According to hybrid DFT (HSE06), rhombohedral PdV3Ti2 (R-3m) has a theoretical band gap Eg of 0.00 eV. At the MACE-MPA-0 (machine-learned potential) level, tetragonal Ir2RuW (I4/mmm) shows a frequency of the lowest Γ-point optical mode (negative values denote imaginary frequencies) of 110.2 cm-1. According to MACE-MPA-0 (machine-learned potential), MgScIrCu (F-43m) has a bulk modulus of 115 GPa. At the MS-PBEl level, tetragonal SnAu2 (I4/mcm) (remark: doubtful: it includes the strain energy of another functional's geometry) shows a heat of formation of -0.12 eV/atom. According to r2SCAN+SOC, orthorhombic W2TaHfC4 (Cmmm) has a mean atomic volume of 11.0 Å³ per atom. According to PET-OMat-S (machine-learned potential), trigonal V2TiCN2 (P3m1) has a bulk modulus of 297 GPa. According to AM05, trigonal Nb2Ta3TiC3 (P3m1) has a near-Fermi-level density of states (DOS, window half-width ≈ 0.2 eV) of 0.539 states/eV per atom. According to DFT (r2SCAN), InGa3AsSb3 (P3m1) has a mean atomic volume of 28.9 Å³ per atom.